beta-silicon nitride [P6$_{3}$/m], silicon antisite on the nitrogen site, charge -1, C1 but nearly Cs symmetry / PBEsol at r2SCAN's lattice / mean Si–Si distance (defect Si to 3 neighbours) 2.175 Å